DFT results

## Mg2Sr3BaSi4O14 (space group Cm, no. 8)
LMBJ results
electron band mass: 0.57 m0

## bismuth thiobromide (space group P21/m, no. 11), two-dimensional crystal, 5L
HISS results
electron band mass: 0.28 m0

## CsAlSe2 (space group Ama2)
r2SCAN+D4 results
electron band mass: 0.34 m0

## Zr2Zn2AgCu3Se8 (space group C2, no. 5)
PBEsol results
electron band mass: 0.61 m0